Computed values

According to anisotropic Eliashberg theory in r²SCAN, hexagonal NdSiZn (P-6m2, hexagonal) has a superconducting temperature by anisotropic Eliashberg theory in r2SCAN of 0.7 K.

According to anisotropic Eliashberg theory in r²SCAN, rhombohedral S<sub>3</sub>Tm<sub>4</sub> (R-3m, rhombohedral) has a superconducting temperature by anisotropic Eliashberg theory in r2SCAN of 0.2 K.

According to anisotropic Eliashberg theory in r²SCAN, cubic AsCu<sub>6</sub>Ge (Fm-3m, cubic) has a superconducting temperature by anisotropic Eliashberg theory in r2SCAN of 0.3 K.

According to anisotropic Eliashberg theory in r²SCAN, tetragonal Ho<sub>4</sub>Sb<sub>3</sub> (I4/mmm, tetragonal) has a superconducting temperature by anisotropic Eliashberg theory in r2SCAN of 0.8 K.

At the anisotropic Eliashberg theory in r²SCAN level, tetragonal Be<sub>2</sub>CaZn<sub>9</sub> (I4<sub>1</sub>/amd, tetragonal) shows a superconducting temperature by anisotropic Eliashberg theory in r2SCAN of 0.0 K.

At the anisotropic Eliashberg theory in r²SCAN level, rhombohedral GeTa<sub>2</sub>V<sub>3</sub> (R-3m, rhombohedral) shows a superconducting temperature by anisotropic Eliashberg theory in r2SCAN of 5.0 K.

According to anisotropic Eliashberg theory in r²SCAN, tetragonal Nb<sub>4</sub>Ti (I4/m, tetragonal) has a superconducting temperature by anisotropic Eliashberg theory in r2SCAN of 19.5 K.

According to anisotropic Eliashberg theory in r²SCAN, tetragonal C<sub>3</sub>HfNNb<sub>2</sub>Ta (P4/mmm, tetragonal) has a superconducting temperature by anisotropic Eliashberg theory in r2SCAN of 18.8 K.

According to anisotropic Eliashberg theory in r²SCAN, Zr2O3 (P42/nmc) has a superconducting temperature by anisotropic Eliashberg theory in r2SCAN of 1.9 K.

At the anisotropic Eliashberg theory in r²SCAN level, BaSn (Cmcm) shows a superconducting temperature by anisotropic Eliashberg theory in r2SCAN of 0.0 K.

At the anisotropic Eliashberg theory in r²SCAN level, monoclinic Ge<sub>4</sub>Ta<sub>3</sub>Y<sub>2</sub> (P2<sub>1</sub>/c, monoclinic) shows a superconducting temperature by anisotropic Eliashberg theory in r2SCAN of 0.0 K.

At the anisotropic Eliashberg theory in r²SCAN level, trigonal S<sub>2</sub>Sc<sub>3</sub>Se (P-3m1, trigonal) shows a superconducting temperature by anisotropic Eliashberg theory in r2SCAN of 7.4 K.

At the anisotropic Eliashberg theory in r²SCAN level, Ti8CN6 (Fm-3m) shows a superconducting temperature by anisotropic Eliashberg theory in r2SCAN of 3.6 K.

According to anisotropic Eliashberg theory in r²SCAN, monoclinic C<sub>2</sub>NTi<sub>8</sub> (C2/m, monoclinic) has a superconducting temperature by anisotropic Eliashberg theory in r2SCAN of 0.4 K.

At the anisotropic Eliashberg theory in r²SCAN level, hexagonal HfN<sub>4</sub>TaTi<sub>2</sub> (P-6m2, hexagonal) shows a superconducting temperature by anisotropic Eliashberg theory in r2SCAN of 6.6 K.

According to anisotropic Eliashberg theory in r²SCAN, cubic Pt<sub>6</sub>SnTi (Fm-3m, cubic) has a superconducting temperature by anisotropic Eliashberg theory in r2SCAN of 0.0 K.